Q: What does PBE0-D3(BJ) on r2SCAN+rVV10 geometries give for the reaction Hf-N + NH3 → Hf-NH2 + H-N of one molecule with one Hf-N bond in amorphous phase of Hf₂Si₂O₅N₂ (attack at the Hf of one HfO4N2 unit, 2.38 Å bond taken as typical, leaving N attached to 2 Si and 2 Hf at 94°, 96° and 141° to this bond) (remark: not checked against measurements; a learned potential made the glass; the search is unsure in glasses with a metal)?
A: The energy of the molecular precursor state relative to the gas-phase molecule plus the empty glass is -0.03 eV.

Task: estimate the rev-vdW-DF2 on r2SCAN+rVV10 geometries result for the reaction B-N + H2O → B-OH + H-N of one molecule with one B-N bond in non-crystalline SiBCN with 8 atom % H (represented by Si₂₈B₂₄N₅₄C₈H₁₀) (one scissile bond of 1.45 Å picked for a low-energy TS, attacked B centre bearing 3 N, departing N bearing 1 H and 2 B at 104° and 118° to the scissile bond) (remark: not checked against measurements; the glass is a bond-switching model; other bonds change too; this glass's gap and easiest reactions may be those of defects).
Answer: energy of the molecular precursor state relative to the gas-phase molecule plus the empty glass -1.05 eV

Q: What does PBE0-D3(BJ) on r2SCAN+rVV10 geometries give for the reaction Si-O + H2O → Si-OH + H-O of one molecule with one Si-O bond in amorphous Y2Si2O7 (at one 1.57 Å bond picked for a low transition state, with the attacked Si bonded to 4 O, and the leaving O to 1 Si and 1 Y at an angle of 139° to the bond) (remark: not checked against measurements; a learned potential made the glass; other bonds change too; the search is unsure in glasses with a metal; includes a lasting rearrangement of the glass)?
A: The energy of the molecular precursor state relative to the gas-phase molecule plus the empty glass is -1.04 eV.

Task: estimate the r2SCAN+rVV10 result for the reaction C=C + H2O → C(OH)-CH of one molecule with one C=C bond in hydrogenated amorphous carbon (a-C:H) with 36% H (modelled as C96H54) (at one 1.35 Å bond picked for a low transition state, with the attacked C bonded to 3 C, and the double bond's other C to 3 C at angles of 109° and 115° to the bond) (remark: not checked against measurements; the glass is a bond-switching model).
Answer: energy of the molecular precursor state relative to the gas-phase molecule plus the empty glass -0.23 eV

Q: What does r2SCAN on r2SCAN+rVV10 geometries give for the reaction Al-O + H2O → Al-OH + H-O of one molecule with one Al-O bond in amorphous phase of Al₂O₃ (bond selected as typical, Al–O distance 1.78 Å, first shell of 5 O for the attacked Al and 3 Al for the leaving O, Al–O–Al angles involving the bond 129°, 136°) (remark: not checked against measurements; a learned potential made the glass; other bonds change too; the search is unsure in glasses with a metal)?
A: The energy of the molecular precursor state relative to the gas-phase molecule plus the empty glass is 0.35 eV.

Task: estimate the r2SCAN+rVV10 result for the reaction Si-C + HBr → Si-Br + H-C of one molecule with one Si-C bond in amorphous SiCN:H dielectric whose H atomic fraction is 39% (represented by Si₃₆N₂₂C₂₈H₅₄) (at one 1.87 Å bond picked for a low product, with the attacked Si bonded to 1 H, 1 N and 2 C, and the leaving C to 4 Si at angles of 104°, 108° and 129° to the bond) (remark: not checked against measurements; the glass is a bond-switching model).
Answer: energy of the molecular precursor state relative to the gas-phase molecule plus the empty glass -0.44 eV

Task: estimate the rev-vdW-DF2 on r2SCAN+rVV10 geometries result for the reaction Si-O + HF → Si-F + H-O of one molecule with one Si-O bond in organosilicate glass (SiCOH) with one methyl group to three Si (modelled as Si30C10O55H30) (at one 1.63 Å bond picked for a low transition state, with the attacked Si bonded to 4 O, and the leaving O to 2 Si at an angle of 127° to the bond) (remark: not checked against measurements; the glass is a bond-switching model).
Answer: energy of the molecular precursor state relative to the gas-phase molecule plus the empty glass -0.52 eV

Q: What does PBE0-D3(BJ) on r2SCAN+rVV10 geometries give for the reaction Si-Si + H2O → Si-OH + H-Si of one molecule with one Si-Si bond in hydrogenated amorphous SiC with 42 atomic percent hydrogen (simulated as Si₄₀C₄₄H₆₀) (attack on Si bonded to 3 C and 1 Si at one representative 2.41 Å bond, displacing Si bonded to 3 C and 1 Si at 100°, 104° and 118° to the breaking bond) (remark: not checked against measurements; the glass is a bond-switching model)?
A: The energy of the molecular precursor state relative to the gas-phase molecule plus the empty glass is -0.03 eV.

Task: estimate the PBE0-D3(BJ) on r2SCAN+rVV10 geometries result for the reaction P-O + HF → P-F + H-O of one molecule with one P-O bond in BPSG with an atomic ratio B:P:Si = 3:2:14 (modeled as Si₂₈B₆P₄O₇₅) (at one 1.57 Å bond picked for a low transition state and for a low product, with the attacked P bonded to 4 O, and the leaving O to 1 P and 1 Si at an angle of 151° to the bond) (remark: not checked against measurements; the glass is a bond-switching model).
Answer: energy of the molecular precursor state relative to the gas-phase molecule plus the empty glass -0.60 eV

Task: estimate the PBE0-D3(BJ) on r2SCAN+rVV10 geometries result for the reaction Al-O + H2O → Al-OH + H-O of one molecule with one Al-O bond in amorphous phase of Al₃O₃N (one representative 1.72 Å bond, attacked Al coordinated by 3 O and 1 N, leaving O by 3 Al at 109° and 144° to that bond) (remark: not checked against measurements; a learned potential made the glass; other bonds change too; the search is unsure in glasses with a metal; includes a lasting rearrangement of the glass).
Answer: energy of the molecular precursor state relative to the gas-phase molecule plus the empty glass 1.11 eV

Task: estimate the r2SCAN+rVV10 result for the reaction Si-O + HCl → Si-Cl + H-O of one molecule with one Si-O bond in organosilicate glass (SiCOH) with CH3/Si = 1 (Si₂₂C₂₂O₃₃H₆₆ model) (representative scissile bond of 1.61 Å, attacked Si center bearing 3 O and 1 C, departing O 2-fold coordinated by Si with a bond angle of 149°) (remark: not checked against measurements; the glass is a bond-switching model).
Answer: energy of the molecular precursor state relative to the gas-phase molecule plus the empty glass -0.49 eV

Q: What does rev-vdW-DF2 on r2SCAN+rVV10 geometries give for the reaction Si-Si + HF → Si-F + H-Si of one molecule with one Si-Si bond in amorphous SiOₓ with x = 1.75 (modelled as Si40O70) (at one 2.38 Å bond picked as typical, with the attacked Si bonded to 3 O and 1 Si, and the leaving Si to 3 O and 1 Si at angles of 109°, 110° and 117° to the bond) (remark: not checked against measurements; the glass is a bond-switching model)?
A: The energy of the molecular precursor state relative to the gas-phase molecule plus the empty glass is -0.32 eV.

Q: What does r2SCAN+rVV10 give for the reaction Si-O + H2 → Si-H + H-O of one molecule with one Si-O bond in Si₂₇C₁₈O₄₅H₅₄ model of organosilicate glass (SiCOH) with a methyl-to-silicon ratio of 2:3 (for a single site chosen for its low-energy product, bond length 1.63 Å, the Si under attack bound to 3 O and 1 C and the departing O to 2 Si at 140° to that bond) (remark: not checked against measurements; the glass is a bond-switching model)?
A: The energy of the molecular precursor state relative to the gas-phase molecule plus the empty glass is -0.09 eV.

Q: What does r2SCAN+rVV10 give for the reaction Si-O + H2 → Si-H + H-O of one molecule with one Si-O bond in P2O5-SiO2 glass with an atomic ratio Si:P of 8:1 (model composition Si₃₂P₄O₇₄) (for one representative 1.62 Å Si–O bond, attacked Si coordinated by 4 O, leaving O by 2 Si, Si–O–Si angle 137°) (remark: not checked against measurements; the glass is a bond-switching model)?
A: The energy of the molecular precursor state relative to the gas-phase molecule plus the empty glass is 0.04 eV.

Q: What does r2SCAN on r2SCAN+rVV10 geometries give for the reaction Si-O + HF → Si-F + H-O of one molecule with one Si-O bond in amorphous SiOₓ with x = 1.5 (modelled as Si44O66) (at one 1.65 Å bond picked for a low product, with the attacked Si bonded to 2 O and 2 Si, and the leaving O to 2 Si at an angle of 153° to the bond) (remark: not checked against measurements; the glass is a bond-switching model)?
A: The energy of the molecular precursor state relative to the gas-phase molecule plus the empty glass is -0.29 eV.

Task: estimate the rev-vdW-DF2 on r2SCAN+rVV10 geometries result for the reaction Si-O + NH3 → Si-NH2 + H-O of one molecule with one Si-O bond in amorphous SiOCN with 11% H (modelled as Si40O40N18C10H14) (at one 1.64 Å bond picked as typical, with the attacked Si bonded to 4 O, and the leaving O to 2 Si at an angle of 114° to the bond) (remark: not checked against measurements; the glass is a bond-switching model).
Answer: energy of the molecular precursor state relative to the gas-phase molecule plus the empty glass -0.29 eV

Task: estimate the r2SCAN on r2SCAN+rVV10 geometries result for the reaction Si-H + HF → Si-F + H2 of one molecule with one Si-H bond in hydrogenated amorphous silicon nitride (SiN:H) with 20% H (modelled as Si44N62H26) (at one 1.48 Å bond picked for a low transition state, with the attacked Si bonded to H at 1.48, N at 1.69, N at 1.72 and N at 1.78 Å, and the leaving H to 1 Si) (remark: not checked against measurements; the glass is a bond-switching model).
Answer: energy of the molecular precursor state relative to the gas-phase molecule plus the empty glass -0.73 eV

Task: estimate the PBE0-D3(BJ) on r2SCAN+rVV10 geometries result for the reaction Si-O + H2O → Si-OH + H-O of one molecule with one Si-O bond in amorphous HfSiO4 (at one 1.62 Å bond picked as typical, with the attacked Si bonded to 4 O, and the leaving O to 2 Si at an angle of 140° to the bond) (remark: not checked against measurements; a learned potential made the glass; other bonds change too; the search is unsure in glasses with a metal).
Answer: energy of the molecular precursor state relative to the gas-phase molecule plus the empty glass -1.15 eV

Task: estimate the r2SCAN on r2SCAN+rVV10 geometries result for the reaction Si-O + HF → Si-F + H-O of one molecule with one Si-O bond in non-crystalline SiO₂ of normal mass density from a bond-switching simulation (for one 1.64 Å Si–O bond selected for low product energy, attacked Si coordinated by 4 O, leaving O by 2 Si, Si–O–Si angle 143°) (remark: not checked against measurements; the glass is a bond-switching model).
Answer: energy of the molecular precursor state relative to the gas-phase molecule plus the empty glass -0.26 eV

Task: estimate the r2SCAN on r2SCAN+rVV10 geometries result for the reaction Zn-O + H2O → Zn-OH + H-O of one molecule with one Zn-O bond in amorphous phase of Zn₂SiO₄ (one representative site: d(Zn–O) = 2.07 Å, attacked Zn neighbors 5 O, leaving O neighbors 1 Si + 3 Zn, ∠Zn–O–X = 96°, 117°, 121° from this bond) (remark: not checked against measurements; a learned potential made the glass; other bonds change too; the search is unsure in glasses with a metal).
Answer: energy of the molecular precursor state relative to the gas-phase molecule plus the empty glass 0.76 eV

Q: What does PBE0-D3(BJ) on r2SCAN+rVV10 geometries give for the reaction Si-N + H2O → Si-OH + H-N of one molecule with one Si-N bond in amorphous phase of Si₂N₂O (one representative bond, length 1.75 Å, reacting Si center with 1 O and 3 N neighbors, departing N with 3 Si at 87° and 134° relative to the bond) (remark: not checked against measurements; a learned potential made the glass; other bonds change too)?
A: The energy of the molecular precursor state relative to the gas-phase molecule plus the empty glass is 0.14 eV.